Computed values

Formula & Space group & Method & Result \\
\hline
Ba2AlSnSe5 & Cmc21 & r²SCAN+rVV10 & electronic density of states at the Fermi level N(EF) 0.44 per eV per atom \\
CsSb₂S₄ & P-1 & r²SCAN+rVV10 & atomic volume 28.1 Å³ per atom \\
VWPt2 & Cmmm & r2SCAN & D(EF) with spin-orbit interaction 0.56 per eV per atom; E_coh (SOC) 6.04 eV atom⁻¹ \\
Hf₄PSe₅ & C2/m & r2SCAN & electronic density of states at the Fermi level N(EF) 0.28 per eV per atom \\